Computed values

ScAl2InO6 (space group R3, rhombohedral) by rSCAN (remark: doubtful: it includes the strain energy of another functional's geometry) => ΔEf -3.1 eV/atom